DFT results

silver tetrachlorogallate (AgGaCl4) (C2/m) was studied in PBE+D3(BJ), where its electron band mass equals 0.49 m_e.